Simulation summary

With HSE12s, we obtain for a (110)-oriented surface of tetragonal FePd2Zn (P4/mmm) (7.8 Å slab) a calculated band gap of 0.0 eV.
With HSE12s, we obtain for tetragonal MoWRh6Al4 (I4/mmm) a calculated band gap of 0.0 eV.
With r²SCAN, we obtain for a (110)-oriented surface of monoclinic TaAu5 (C2/m) (8.3 Å slab) a calculated band gap of 0.0 eV.
Calculations on a (100) film of HfNbPd (about 8 Å thick (on the ordered crystal's own axes), with Pt for the outermost Pd) with HSE yield a calculated band gap of 0.0 eV.
With HSE, we obtain for a (100) film of HfWTi2O8 (about 10 Å thick ({100} on the underlying tetragonal axes), with S for the outermost O) (remark: doubtful) a calculated band gap of 0.5 eV.
With HISS, we obtain for the (11-20) surface of RbTlI2 (R3m) (7.4 Å film) a calculated band gap of 3.7 eV.
With GGA-PBEsol, we obtain for tetragonal Cu2FeSnS4 (I-42m) (remark: not the ground state) a calculated band gap of 0.0 eV. Measurements on it find a band gap of 1.3 eV.
With HSE, we obtain for a (100)-oriented surface of orthorhombic GdVO3 (8.4 Å slab) (remark: not the ground state; doubtful) a calculated band gap of 2.2 eV.
Calculations on cubic Mg2NiCu (Fm-3m) with LDA (VWN) yield a calculated band gap of 0.0 eV.
Calculations on a (11-20)-oriented surface of rhombohedral BaAgZn2 (R3m) (9.0 Å slab) with r²SCAN yield a calculated band gap of 0.0 eV.
Calculations on monoclinic KRbSn2S2O (C2/m) with TASK yield a calculated band gap of 2.0 eV.
With DD-RSH-CAM, we obtain for monoclinic AlNbO4 (C2/c) a calculated band gap of 5.1 eV.
With HSE, we obtain for the (11-20) surface of CoAu3Al6 (P3m1) (8.5 Å film) a calculated band gap of 0.0 eV.
With r²SCAN, we obtain for monoclinic CaFeO2Cl (C2/m) a calculated band gap of 0.8 eV.
With HISS, we obtain for the (100) surface of Pd7SnGe2 (I4/mmm) (6.0 Å film) a calculated band gap of 0.0 eV.
Calculations on monoclinic Sc2TaBC (C2) with HSEsol yield a calculated band gap of 0.0 eV.
Calculations on Mn5Ga6 (Immm) with HSE12 yield a calculated band gap of 0.0 eV.
With WC, we obtain for tetragonal BeAg2SiSe4 (I-4) a calculated band gap of 1.3 eV.
With HSEsol, we obtain for the (001) surface of V11Pt (Immm) (12.4 Å film) a calculated band gap of 0.0 eV.
With vdW-DF2, we obtain for hexagonal La3AuGa3Ge2 (P-62m) a calculated band gap of 0.0 eV.
With r²SCAN, we obtain for a (101)-oriented surface of tetragonal Nb5VW4 (P4/mmm) (6.3 Å slab) a calculated band gap of 0.0 eV.
Calculations on a (100)-oriented surface of tetragonal TiNiCu2 (P4/nmm) (9.2 Å slab) with GGA-PBEsol yield a calculated band gap of 0.0 eV.
With HSE, we obtain for monoclinic NaO4I (C2/c) a calculated band gap of 3.9 eV.
With r²SCAN, we obtain for MoW3Sb6 (Cm) a calculated band gap of 0.0 eV.